* 4H-silicon carbide in No. 186: a thermal average over PBEsol's bands (fitted to HSE06's) electrons' conductivity mass on HSE06's bands 0.360 mₑ
* zinc-blende Ge0.5Si0.5: a thermal average over PBEsol's bands (fitted to HSE06's) electrons' conductivity mass on HSE06's bands 0.283 mₑ
* CsRhTe2 in R-3m, carriers: electrons: a thermal average over PBEsol's bands (fitted to HSE06's, with spin-orbit coupling) electrons' conductivity mass on HSE06's bands 0.267 mₑ
* stishovite (silica), carriers: electrons: a thermal average over PBEsol's bands (fitted to HSE06's) electrons' conductivity mass on HSE06's bands 0.447 mₑ
* ordered Sr0.5Ca0.5O in No. 123: a thermal average over PBEsol's bands (fitted to HSE06's) electrons' conductivity mass on HSE06's bands 0.562 mₑ
* InGa3N4 in I-42m, carriers: electrons: a thermal average over PBEsol's bands (fitted to HSE06's) electrons' conductivity mass on HSE06's bands 0.170 mₑ
* α-gallium oxide in No. 167, carriers: electrons: a thermal average over PBEsol's bands (fitted to HSE06's) electrons' conductivity mass on HSE06's bands 0.266 mₑ
* BeZn2Se3 in No. 36, carriers: electrons: a thermal average over PBEsol's bands (fitted to HSE06's) electrons' conductivity mass on HSE06's bands 0.185 mₑ
* c-zirconium(IV) nitride: a thermal average over PBEsol's bands (fitted to HSE06's, with spin-orbit coupling) electrons' conductivity mass on HSE06's bands 0.415 mₑ